First-principles data

1. gaseous Nb(nPr)F4: PBE0-D3(BJ) interatomic distance between the central niobium atom and the carbon atom of the ligand 2.128 Å, d_min(Nb-F), central atom to ligand 1.847 Å, maximum centre–ligand Nb–F bond distance 1.872 Å, intrinsic atomic orbital partial charge on the central niobium 2.02 e, q(Nb) of the central atom from Bader analysis 2.85 e
2. [Co(NH3)(H2O)5]²⁺(aq) ⇌ [Co(NH3)(OH)(H2O)4]⁺(aq) + H⁺(aq): r²SCAN-D4/SMD//B3LYP-D4 with 12 explicit outer waters (remark: the same calculation in ωB97M-V/SMD missed its lab check; the method's mean absolute error on like measurements is 2.6 log units; a structure keeps a stray imaginary mode) pKa value at 25 °C 6.1
3. InGaZnO4 in the amorphous state, O atom (neighbours In at 2.08 Å (which has 5 O), In at 2.12 Å (4 O), In at 2.38 Å (4 O); H at 2.25 Å; 2.16 Å from the defect) at an O vacancy holding one H (charge -1; as H on metal; the missing O was bonded to 3 In and 1 Ga; nearest metals In at 1.6 Å, In at 1.8 Å, In at 2.2 Å, Zn at 3.5 Å and Ga at 3.6 Å): HSE06 on r²SCAN geometries (remark: such values missed their lab check; a learned potential made the glass; metals trap two of the electrons, and in HSE06 such forms are almost never as stable as charge +1) NQCC C_Q for ¹⁷O 5.14 MHz, EFG asymmetry parameter η 0.35
4. gas-phase dissociative electron attachment e⁻ + TaF4(NHtBu) → TaF3(NHtBu) + F⁻: ωB97M-V//ωB97X-D3(BJ) (remark: not checked against measurements) thermochemical threshold Eth(0 K) 2.80 eV
5. amorphous phase of In-Ga-Zn-O with 2:1:1 cation stoichiometry, Ga atom (bonded to 4 O; 3.12 Å from the defect) at interstitial H (charge -1; as H on metal; nearest metals Ga at 1.7 Å, Ga at 1.7 Å, Ga at 2.8 Å, Ga at 3.1 Å and Zn at 3.3 Å): r²SCAN (remark: such values missed their lab check; a learned potential made the glass; usually not the lowest form at this charge; the sign means little, as η is near 1) C_Q(⁷¹Ga) 17.7 MHz, EFG asymmetry parameter η 0.94
6. gas-phase oxidative addition Ru(C2H5)Cp(CO) + CH3OH → RuH(C2H5)(CH3O)Cp(CO): PW6B95-D3(BJ)//ωB97X-D3(BJ) (remark: the same calculation in ωB97M-V missed its lab check on activation energies) activation enthalpy at 298 K relative to the separated reactants on the singlet surface 95.2 kJ/mol
7. cyclo[CCCHCHCHCH]* + * → cyclo[CCCCHCHCH]* + H* over Mo(321): optB88-vdW//rev-vdW-DF2 (remark: the same calculation in rev-vdW-DF2 missed its lab check) energy barrier for the surface reaction from the adsorbed initial state 0.99 eV
8. adatom of O on free-standing puckered monolayer SnSe: r²SCAN+rVV10 (remark: the same atoms are lower as another defect; one charge is never the lowest in HSE06 (negative U); an unsure charge correction; such values missed their lab check) trap level Et − Ev (−/2−) 0.55 eV, trap depth Ec − Et (−/2−) 0.83 eV, Fermi-level position of the -1/-2 charge-state transition, with the vacuum level as zero -4.10 eV